{"formula": "VNi7", "sg": "Fm-3m, cubic", "xc": "PBEsol", "bulk modulus [GPa]": 235}
{"formula": "Rb2SiH6", "sg": "Fm-3m", "xc": "BLYP", "bulk modulus [GPa]": 15}